Computed values

Task: estimate the rev-vdW-DF2 result for an ordered monolayer of the thiol C18H38S (R-SH → RS* + ½ H2, R = octadecyl) on bare Al(111) (4.84 molecules per nm², 1 per cell) (remark: not checked against measurements).
Answer: work function of the uncoated surface 4.32 eV